Computed values

Tl6TaNbS4Se4 (Cmm2) / DFT-PBE / mean distance from Ta to its 4 nearest neighbours: 2.354 Å